Calculated properties

triclinic Hf7N8 (P-1), (11-2) surface by r2SCAN -> work function Φ 2.17 eV
TiPt8 (I4/mmm) by r2SCAN -> K0 266 GPa
cubic Gd12Co6Pb (Im-3) by r2SCAN -> maximum local moment m_max 7.17 Bohr magnetons, saturation magnetization 2.08 T, abs(P(EF)) 9 %
monoclinic Na2CN2 (C2/m) by HSE06, on r²SCAN's cells -> pressure coefficient dE_g/dp of the HSE06 bandgap 159 meV per GPa, dE_g/d(ln V) (HSE06) -7.33 eV
BaCaSn (Pnma), (101) surface by r2SCAN -> surface formation energy 0.57 J/m2
tetragonal Ca2ZrF8 (I-42m) by r2SCAN -> K0 91 GPa
orthorhombic Fe13Zn3 (Amm2) by r2SCAN -> maximum local moment m_max 2.87 Bohr magnetons, saturation magnetization 2.06 T, abs(P(EF)) 50 %, E(lowest non-FM order) − E(FM) 87 meV per magnetic atom
monoclinic BiMo2O7(O3) (P2_1/m) by the RPA on the spins' coupling (remark: too small to rank the orders) -> EFM − E_AFM for the lowest antiparallel configuration (RPA) 0.1 meV per magnetic atom